First-principles data

Crystal; Case; Theory; Remark; Result
Ir(111), with a quarter layer of O in fcc hollows (2×2); "surface Ir atom (bonded to 9 Ir, and to F of the adsorbate; 1.3 Å below the adsorbate-free surface's top heavy atom) beside intact adsorbed SiMe3F, coverage 0.98 per nm²"; PBEsol ΔSCF on r²SCAN+rVV10 geometries; its lab check passed, but had no case like this; "core-level Ir 4f7/2 binding energy (from the Fermi level, calibrated to one measured line) 60.29 eV; core-level Ir 4f7/2 binding-energy shift (relative to the substrate's own line) -0.52 eV"
α-cristobalite SiO2(101) surface with 4.9 single silanol groups per nm²; "Ir atom (in a molecule with no bond to the surface; bonded to 9 C) of intact adsorbed (1,3-cyclohexadiene)(methylcyclopentadienyl)iridium, coverage 0.61 per nm²"; HSE06 ΔSCF on r²SCAN+rVV10 geometries; "its lab check passed, but had no case like this; its calibration, in a metal, may not carry over; less sure for a transition metal in a compound"; core-level Ir 4f7/2 binding energy (from the vacuum level of the adsorbate-free surface, calibrated to one measured line) 66.44 eV